{"formula": "SiH3N(CH3)2 adsorbed on Si-terminated ZrSi2(021) (axes c < a < b)", "xc": "detailed balance with unit sticking on r2SCAN+rVV10//rev-vdW-DF2", "remark": "the same calculation in rev-vdW-DF2 missed its lab check on binding energies", "log10 of the rate constant for desorption in s⁻¹ at 200 °C": 6.3, "log10 of the rate constant for desorption in s⁻¹ at 300 °C": 8.5, "log10 of the rate constant for desorption in s⁻¹ at 400 °C": 10.0}
{"formula": "SiI2 adsorbed on Si-terminated hexagonal MoSi2(10-11)", "xc": "detailed balance with unit sticking on rev-vdW-DF2", "remark": "this method missed its lab check on binding energies; the surface itself rearranges", "log10 of the rate constant for desorption in s⁻¹ at 200 °C": -10.3, "log10 of the rate constant for desorption in s⁻¹ at 300 °C": -5.5, "log10 of the rate constant for desorption in s⁻¹ at 400 °C": -2.1}